DFT results

## KNaVF6 [F-43m]
PBE results
N(E) within ~0.2 eV of EF: 0.829 states/eV per atom
spin polarization near EF: 100 %
highest spin moment of any atom: 1.049 μB

## lanthanum scandium nickel oxide (LaScNiO4) [No. 107]
LAK results
N(E) within ~0.2 eV of EF: 0.103 states/eV per atom
spin polarization near EF: -19.07 %
highest spin moment of any atom: 1.597 μB

## TiPdGe [P-62m], on the lattice of TiCoGe
LDA results
N(E) within ~0.2 eV of EF: 0.575 states/eV per atom

## MnSnSe3 [R3], -1% uniaxial strain along [0001]
r2SCAN results
N(E) within ~0.2 eV of EF: 0.428 states/eV per atom
spin polarization near EF: 38.43 %
highest spin moment of any atom: 4.229 μB